DFT results

- LiAl$_{7}$O$_{2}$N$_{6}$ [#10]: r²SCAN elastic shear modulus 103 GPa, elastic modulus (E) 258 GPa
- Sr3LaAl8 [Pmma]: r²SCAN elastic shear modulus 36 GPa, elastic modulus (E) 88 GPa
- Fe2Co3Si [P-3m1]: r²SCAN elastic shear modulus 122 GPa, elastic modulus (E) 307 GPa
- Zr$_{7}$TiNi$_{7}$As$_{8}$H [#6]: r²SCAN elastic shear modulus 74 GPa, elastic modulus (E) 193 GPa
- K2SrTh4Mg6P6N4S [I4/mmm]: r²SCAN+rVV10 elastic shear modulus 33 GPa, elastic modulus (E) 83 GPa
- Li$_{2}$Hf$_{3}$N$_{4}$ [#186]: r²SCAN elastic shear modulus 144 GPa, elastic modulus (E) 341 GPa
- Gd$_{3}$AlO$_{6}$ [#36]: r²SCAN elastic shear modulus 65 GPa, elastic modulus (E) 170 GPa
- spinel MnGa$_{2}$O$_{4}$: r²SCAN+U elastic shear modulus 70 GPa, elastic modulus (E) 185 GPa
- Sr$_{15}$PtTi$_{16}$O$_{48}$ [#107]: r²SCAN elastic shear modulus 88 GPa, elastic modulus (E) 221 GPa
- Hf$_{2}$Hg [#139]: r²SCAN elastic shear modulus 56 GPa, elastic modulus (E) 146 GPa
- ZnIn$_{6}$Al$_{2}$GeN$_{10}$ [#1]: r²SCAN elastic shear modulus 74 GPa, elastic modulus (E) 192 GPa
- TlLa$_{4}$AlTiTa$_{4}$O$_{20}$ [#2]: r²SCAN elastic shear modulus 32 GPa, elastic modulus (E) 79 GPa
- BaYCuSe3 [Cmcm]: r²SCAN elastic shear modulus 26 GPa, elastic modulus (E) 67 GPa
- Li$_{2}$LuYTe$_{4}$ [#10]: r²SCAN+rVV10 elastic shear modulus 26 GPa, elastic modulus (E) 64 GPa
- Co4NiPt4 [Cmcm]: r²SCAN elastic shear modulus 75 GPa, elastic modulus (E) 199 GPa
- Mg$_{12}$Zn$_{3}$ReTe$_{16}$ [#217]: r²SCAN+rVV10 elastic shear modulus 14 GPa, elastic modulus (E) 38 GPa
- LaZr$_{2}$N$_{4}$ [#227]: r²SCAN elastic shear modulus 47 GPa, elastic modulus (E) 128 GPa
- K$_{2}$Li$_{3}$Ba$_{2}$Al$_{3}$As$_{6}$ [#115]: r²SCAN+rVV10 elastic shear modulus 28 GPa, elastic modulus (E) 68 GPa
- Mn$_{8}$Ge [#63]: r²SCAN elastic shear modulus 55 GPa, elastic modulus (E) 133 GPa
- Al$_{12}$Mo$_{12}$O$_{35}$N [#8]: r²SCAN+U elastic shear modulus 61 GPa, elastic modulus (E) 158 GPa
- Cu$_{6}$GaGe [#123]: r²SCAN elastic shear modulus 50 GPa, elastic modulus (E) 136 GPa
- Y$_{5}$TaWO$_{12}$ [#5]: r²SCAN elastic shear modulus 76 GPa, elastic modulus (E) 198 GPa
- Cu$_{2}$ZnO$_{2}$ [#152]: r²SCAN elastic shear modulus 25 GPa, elastic modulus (E) 69 GPa
- Cu$_{2}$CdSiS$_{4}$ [#2]: r²SCAN+rVV10 elastic shear modulus 16 GPa, elastic modulus (E) 42 GPa
- KSr2ScCu2Zn2 [P-6m2]: r²SCAN+rVV10 elastic shear modulus 6 GPa, elastic modulus (E) 17 GPa
- CuAlS$_{2}$ [#26]: r²SCAN+rVV10 elastic shear modulus 37 GPa, elastic modulus (E) 97 GPa
- Cu3PSe2S2 [Pmn21]: r²SCAN elastic shear modulus 35 GPa, elastic modulus (E) 92 GPa
- KBC$_{7}$ [#6]: r²SCAN elastic shear modulus 68 GPa, elastic modulus (E) 165 GPa
- SrYAgS$_{3}$ [#12]: r²SCAN elastic shear modulus 31 GPa, elastic modulus (E) 81 GPa
- Ba$_{2}$C$_{3}$ [#12]: r²SCAN+rVV10 elastic shear modulus 23 GPa, elastic modulus (E) 62 GPa
- pyroxmangite (MnSiO$_{3}$): r²SCAN+U elastic shear modulus 47 GPa, elastic modulus (E) 122 GPa
- Ir$_{2}$TaO$_{6}$ [#136]: r²SCAN elastic shear modulus 91 GPa, elastic modulus (E) 247 GPa